Calculated properties

N12 run on Zr5FePt2 in Pbam, (100) surface, 3.6 Å film finished: E_vac − EF = 2.78 eV
PBEsol run on SnPd6La2(10-11) surface in P-3m1, film thickness 7.7 Å finished: E_vac − EF = 2.98 eV
BEEF-vdW run on Cu7Ni3(110) surface in C2/m, film thickness 10.2 Å finished: E_vac − EF = 4.82 eV
HSE06 run on Nb4C2SiGe in P-6m2, (11-20) surface, 6.4 Å film finished: E_vac − EF = 3.98 eV